Calculated properties

A neutral Co antisite on the Hf site in HfMnIr2Co2Al2 (P-4m2, #115) (vs. pure elements, 32 atoms/cell) was studied in MACE-MPA-0 (machine-learned potential), where its defect formation enthalpy ΔHf equals 2.03 eV.
The (11-20) surface of RbNdS2 (R-3m, #166) (4.1 Å thick) was studied in PBEsol+SOC, where its largest atomic spin magnetic moment equals 2.842 μ_B and its max. abs. orbital moment on a single atom equals 1.783 μ_B.
W3SeS5 (Cm, #8) was studied in rev-vdW-DF2, where its Voigt–Reuss–Hill shear modulus equals 40.12 GPa, its Young's modulus (Voigt–Reuss–Hill average) equals 97.50 GPa, its mixing enthalpy with respect to R3m WS2 and R3m WSe2 equals 0.869 meV/atom and its Poisson's ratio νH in the Hill approximation equals 0.215.
Within r2SCAN meta-GGA, the (110) surface of FePtCu (Imm2, #44) (8.6 Å thick) is found to have a WF of 5.04 eV.
The (010) surface of Fe5Sn (C2/m, #12) (8.2 Å thick) was studied in r2SCAN meta-GGA, where its avg. NN distance rNN equals 2.462 angstrom, its film thickness (nucleus to nucleus) equals 7.060 angstrom and its shortest nearest-neighbor distance equals 2.410 angstrom.
Within r2SCAN meta-GGA, a Te atom occupying a Sb lattice site (site 2 of 2) in GaAl3P2Sb2 (Cm, #8) (1 out of 12) is found to have a unit-cell parameter a of 13.53 angstrom, a b lattice parameter of 4.123 angstrom, a c-axis lattice parameter of 7.157 angstrom, an average nearest-neighbor distance at the 4-coordinate dopant site of 2.727 angstrom and a change in average atomic volume of 0.247 %.
Ti4FeCoIn2 (P-1, #2) was studied in BEEF-vdW (remark: doubtful: it includes the strain energy of another functional's geometry), where its mixing enthalpy with respect to C2/m Ti2CoIn and C2/m Ti2FeIn equals 3.293 meV/atom.
A neutral B interstitial defect in Ca3Zn (Cmcm, #63) (Ca-rich limit, 24-atom supercell) was studied in DFT (PBEsol) (remark: doubtful), where its defect formation enthalpy ΔHf equals 1.02 eV.
TaIr3Al2 (P4/mmm, #123) was studied in r2SCAN meta-GGA, where its unit-cell parameter a equals 2.917 angstrom and its c-axis lattice parameter equals 10.01 angstrom.
Within r2SCAN meta-GGA, a Mg atom occupying a Co lattice site (site 2 of 2) in FeCo2NiSe6 (R3, #146) (1 out of 6) (remark: doubtful) is found to have an average DOS within approximately ±0.4 eV of the Fermi level of 0.511 states/eV per atom, a degree of spin polarisation around EF of 0.98 %, a total spin magnetic moment of the cell of 10.08 μ_B and a largest atomic spin magnetic moment of 3.238 μ_B.
Within r2SCAN+D3(BJ)-ATM, UMoC2 (Pnma) is found to have a formation enthalpy of -0.41 eV atom⁻¹.
Within HSE06 hybrid DFT, the (11-20) surface of SrMg2H6 (P-31m) (10.2 Å film) is found to have a film thickness (nucleus to nucleus) of 9.399 angstrom and a shortest nearest-neighbor distance of 1.798 angstrom.
Mo3Si4 (I4/mmm, #139) was studied in r2SCAN meta-GGA, where its unit-cell parameter a equals 3.187 angstrom, its c-axis lattice parameter equals 18.89 angstrom, its crystal density equals 6.924 g/cm^3, its avg. NN distance rNN equals 2.578 angstrom and its average distance between Mo and its 10 nearest neighbours equals 2.668 angstrom.
Within HSE06 hybrid DFT, a thin (100)-oriented layer of Zr2Nb (thickness: approx. 8 Å) is found to have an average DOS within approximately ±0.2 eV of the Fermi level of 0.979 states/eV per atom.
The (110) surface of Ni3Fe (P4/mmm, #123) (5.2 Å thick) was studied in r2SCAN meta-GGA, where its WF equals 4.78 eV.
A (100) film of Ca2CuFeO3S (about 8 Å thick, with Al for the outermost Fe) was studied in HSE06 hybrid DFT (remark: doubtful), where its EA equals 3.00 eV.